Computed values

crystal & case & theory & remark & isotropic ¹⁴N hyperfine coupling a [MHz] & axial ¹⁴N hyperfine coupling b (A∥ = a + 2b) [MHz] & quadrupole coupling eQVzz/h of ¹⁴N [MHz] & net spin on the atom (in its Voronoi cell) [electrons] \\
\hline
beta-Si$_3$N$_4$ & germanium incorporated on the silicon sublattice, charge -1, spin 1/2, about Cs symmetry, nucleus: N with 2 Si at 1.65 to 1.69 Å and 1 Ge at 1.92 Å, 1.92 Å from the atom with the most spin, mean of 2 alike & DD-PBE0 on HSE06 geometries & this charge is never the stable one & 93.5 & 7.15 & -1.89 & 0.167 \\